DFT results

Crystal, Space group, System, Functional, Remark, Result, measured
monoclinic Bi₃SbTe₆, #6, "free-standing 2D crystal, 2-layer", LDA, -, CBM depth below vacuum 4.7 eV, -
monoclinic Al₂B₃N₅, #8, "carbon incorporated on the nitrogen sublattice (site 3 of 5), dopant: C, 20%", SCAN, -, theoretical largest energy gap near the Fermi level 1.676 eV; theoretical occupied-unoccupied gap 0.000 eV, -
hexagonal TiP (112̄0), #194, slab thickness = 8.6 Å, PBEsol, -, average distance from each atom to its closest neighbor 2.374 Å; slab thickness d between the centres of the outermost atoms 7.332 Å; smallest interatomic separation 2.312 Å, -
orthorhombic Sc₃CoC₄ (100), #71, slab thickness = 8.4 Å, LDA, -, theoretical bandgap 0.0 eV, "bulk Sc3CoC4 (Immm): band gap 0 eV (a metal, no gap)"
orthorhombic SnSi₂Ge₃ (010), #44, "film thickness: 6.0 Å, termination: H", LDA, -, CBM depth below vacuum 3.5 eV, -
tetragonal Hf₂CN (110), #123, slab thickness = 4.6 Å, MACE-MPA-0 (machine-learned potential), -, surface energy σ 1.8 J/m2, -
Sn3Ge2SiN8, Pm, "Sb substituting for Sn (site 3 of 3), 1 in 9", PBE, -, a-axis length 8.455 Å; cell length b 3.247 Å; length of lattice vector c 8.487 Å; average of the 4 shortest interatomic distances from the doping site 2.052 Å; per-atom volume change ΔV/V_0 0.889 %, -
BaPI, Cc, "(010) surface, 12.7 Å film", revPBE+D3(BJ), doubtful: the gap is so narrow that the bands may be crossed or inverted, theoretical bandgap 0.1 eV, -